Within diffusion Monte Carlo on cohesion (with LDA's fixed nodes), Be23Si5N22 (Pmm2) is found to have a cohesive energy by diffusion Monte Carlo of 5.40 eV per atom.
Al3SbTe3 (R3m) was studied in diffusion Monte Carlo on cohesion (with LDA's fixed nodes), where its cohesive energy by diffusion Monte Carlo equals 3.37 eV per atom.
Within diffusion Monte Carlo on cohesion (with LDA's fixed nodes), rhombohedral BS is found to have a cohesive energy by diffusion Monte Carlo of 4.93 eV per atom.
orthorhombic SiSeBr2 (Pna21) was studied in diffusion Monte Carlo on cohesion (with LDA's fixed nodes), where its cohesive energy by diffusion Monte Carlo equals 3.31 eV per atom.
Mg2Al2C2S (R-3m) was studied in diffusion Monte Carlo on cohesion (with LDA's fixed nodes), where its cohesive energy by diffusion Monte Carlo equals 4.62 eV per atom.
Within diffusion Monte Carlo on cohesion (with LDA's fixed nodes), B46C13 (P1) is found to have a cohesive energy by diffusion Monte Carlo of 6.48 eV per atom.
Within diffusion Monte Carlo on cohesion (with LDA's fixed nodes), dolomite CaMg(CO3)2 (R-3) is found to have a cohesive energy by diffusion Monte Carlo of 5.88 eV per atom.
AlSbO4 (Cmmm) was studied in diffusion Monte Carlo on cohesion (with LDA's fixed nodes), where its cohesive energy by diffusion Monte Carlo equals 5.25 eV per atom.
(CO2)3(Cl2) (R-3c) was studied in diffusion Monte Carlo on cohesion (with LDA's fixed nodes), where its cohesive energy by diffusion Monte Carlo equals 4.87 eV per atom.
beta-Si3N4 was studied in diffusion Monte Carlo on cohesion (with LDA's fixed nodes), where its cohesive energy by diffusion Monte Carlo equals 6.09 eV per atom. In experiments on Si3N4 (hexagonal), the cohesive energy is 5.93 eV per atom (atomization energy from thermochemical data at 298 K).
Within diffusion Monte Carlo on cohesion (with LDA's fixed nodes), rhombohedral Mg2OF2 (R-3m) is found to have a cohesive energy by diffusion Monte Carlo of 4.95 eV per atom.
orthorhombic TeSeO4 (Pmc21) was studied in diffusion Monte Carlo on cohesion (with LDA's fixed nodes), where its cohesive energy by diffusion Monte Carlo equals 3.38 eV per atom.